Within r²SCAN, BeMnF6 (Cc) is found to have an average discharge voltage to a 1.5 V cutoff vs. Li metal of 3.16 V, a capacity for lithium uptake on discharge to 1.5 V of 602 mAh/g and a ΔV/V (Li half-cell, discharged to 1.5 V) of 36 %.
Fe<sub>2</sub>GeAs (P-6m2, #187) was studied in r²SCAN, where its formation energy equals 0.00 eV per atom.
The (110) surface of Pd2TiO6 (P42/mnm) was studied in r²SCAN, where its work function equals 7.33 eV.
Within r²SCAN, In<sub>8</sub>C (P-3m1, #164) is found to have a mean atomic volume of 27.1 A^3/atom.
Within r²SCAN, the (0001) surface of Nb<sub>3</sub>V<sub>2</sub>Mn<sub>7</sub> (R3m, #160) is found to have a surface energy γ of 2.45 J/m^2.
Within r2SCAN+U, TlWO<sub>3</sub> (I4<sub>1</sub>/a, #88) is found to have a magnetic moment per atom of 0.17 μ_B/atom.
Within r2SCAN+rVV10, Hg<sub>3</sub>BeS<sub>4</sub> (Pmn2<sub>1</sub>, #31) is found to have a magnetic moment per atom of 0.00 μ_B/atom.
NbGe<sub>5</sub> (Pmma, #51) was studied in r²SCAN, where its formation energy equals 0.17 eV per atom.
Within a photovoltaic cell's simulation (drift-diffusion, with HSE06's gap and AMSET on r2SCAN's bands), Bi2Mg9Te6 (C2) (light: 520, lifetime: 1, gap: HSE06, bands: semilocal) is found to have a PCE under a 520 nm laser of 43.6 %, an open-circuit voltage under 520 nm laser illumination of 1.27 V, a short-circuit current density J<sub>sc</sub> normalized to laser irradiance at 520 nm of 410 mA/W and a fill factor (FF) under a 520 nm laser of 84 %.
When BiFeO3 (phase not stated) is measured, the density is 8.38 g/cm³ (ceramic, X-ray density, nominal composition, minor impurity phases present, X-ray diffraction). BiFeO<sub>3</sub> (BFO) (P6<sub>3</sub>cm, #185) was studied in r2SCAN+rVV10, where its calculated density equals 7.85 g/cm³, its energy above the convex hull of competing phases equals 100 meV per atom and its E<sub>coh</sub> equals 4.65 eV per atom.
Within r2SCAN+rVV10, SmAlSF<sub>4</sub> (P-42m, #111) is found to have a calculated density of 4.83 g/cm³ and an energy above the convex hull of competing phases of 81 meV per atom.
cubic Co3 Na1 O12 Ru4 (#204) was studied in r²SCAN, where its compression modulus equals 235 GPa.